Calculated properties

* fluorite-type cobalt disilicide [Fm$\bar{3}$m, cubic], +1% equibiaxial strain in (110): r2SCAN+rVV10 density of states within about 0.2 eV of the Fermi energy 0.327 states/eV per atom, average electron speed at the Fermi level 7.735 10⁵ m/s, direction-averaged Drude plasma frequency 6.518 eV, orientation-averaged ρλ product 9.364 10⁻¹⁶ Ω m², energy difference ΔE with respect to the unstrained lattice 2.597 meV atom⁻¹, half-trace of the in-plane stress tensor (compression negative) 3.218 GPa; vs expt.: unstrained CoSi2 (Fm-3m): plasma energy 5.8 eV (optical)
* PbB$_2$SnO$_6$ [R$\bar{3}$, rhombohedral], uniaxial strain ε = +3% along [0001]: r2SCAN mean ε$_{trans}$ -0.750 %
* RbCs$_5$Cl$_2$Br$_4$ [C2/m, monoclinic]: PBEsol ΔE$_f$ -1.9 eV/atom
* Cu$_3$Li [Pm$\bar{3}$m, cubic]: HSEsol calculated electronic band gap 0.0 eV
* Al$_3$FeMn$_5$ [Fmm2, orthorhombic]: PET-OMat-S (machine-learned potential) bulk modulus K 183 GPa
* Al$_4$ZnIr$_5$ [P4/mmm, tetragonal]: PET-MAD-S 1.6 (machine-learned potential) bulk modulus K 212 GPa
* TiWSi$_2$ [P4mm, tetragonal]: r2SCAN ΔE$_f$ -0.3 eV/atom
* Au$_2$RaCl$_6$ [Immm, orthorhombic]: PBEsol volumetric mass density 5.588 g/cm3, avg. NN distance r$_{NN}$ 2.448 angstrom, cell length a 5.086 angstrom, unit-cell parameter b 6.154 angstrom, lattice parameter c 15.81 angstrom, average nearest-neighbor distance at the 6-coordinate Au site 2.646 angstrom
* PbCs$_2$Cl$_2$At$_2$ [I4/mmm, tetragonal]: BEEF-vdW atomic volume 49 Å³ per atom
* Be2Ge2BiSb3 [C2]: TM density of states within about 0.2 eV of the Fermi energy 0.025 states/eV per atom
* AgSeO3 [P21/m], +4.5% biaxial strain in the (001) plane, other dimensions held: PBEsol calculated minimum direct energy gap 0.493 eV
* NbTi$_3$CN$_3$ [Pmm2, orthorhombic]: SevenNet-l3i5 (machine-learned potential) bulk modulus K 295 GPa